Calculated properties

| Compound | Space group | Case | Functional | net Bader charge of vanadium [e] | V site moment, m(V) [μB] | Relaxation volume [Å3] | d_min(V-N) [Å] |
|---|---|---|---|---|---|---|---|
| hafnium nitride | #225 | vanadium atom occupying a Hf lattice site | r2SCAN meta-GGA | 1.41 | 1.98 | -3.1 | 2.25 |